Simulation summary

Within LDA, Ba3Ru2O7 [I4/mmm] (+2% uniaxial strain along [001]) is found to have a calculated band gap of 0.00 eV.
Within GFN1-xTB (tight binding), Mo3ReS6Se2 [P3m1, No. 156] (under +3% shear between [1-100] and [11-20]) is found to have a calculated band gap of 0.00 eV.
Ta5Pt3Si8 [Pm, No. 6] (+2.25% equibiaxial strain in (001)) was studied in r²SCAN, where its calculated band gap equals 0.00 eV.
When MgSnO3 (phase not stated) is measured, the optical gap is 3.38 eV (film, direct allowed, spray-deposited from 1:1 Mg:Sn solution, annealed at 500 C, Tauc plot). Within GW (G0W0 from PBE), MgSnO3 [Pm-3m] is found to have a calculated band gap of 2.01 eV.